DFT results

formula  case  functional  remark  result
Si0.5Ge0.5(100)-(2×1) with one Cl per dimer atom, after substituting F for 3.3 Cl per nm²  1.23 nm² slab cell  r2SCAN+rVV10  one random arrangement of the alloy  mean Bader charge before the modification (surface Si bonded to 1 F of the added atoms) 0.94 e; mean Bader charge after the modification (surface Si bonded to 1 F of the added atoms) 1.09 e; mean length of the intact back bonds to Ge, Si before the modification (surface Si bonded to 1 F of the added atoms) 2.402 Å; mean length of the intact back bonds to Ge, Si after the modification (surface Si bonded to 1 F of the added atoms) 2.402 Å
surface obtained by adsorbing 2.6 HBr per nm² on the bare (101) face of anatase TiO2  1.16 nm² slab cell  r2SCAN+rVV10  -  mean Bader charge before the modification (surface O bonded to 1 H of the added atoms) -1.04 e; mean Bader charge after the modification (surface O bonded to 1 H of the added atoms) -1.24 e; mean length of the intact back bonds to Ti before the modification (surface O bonded to 1 H of the added atoms) 1.829 Å; mean length of the intact back bonds to Ti after the modification (surface O bonded to 1 H of the added atoms) 1.985 Å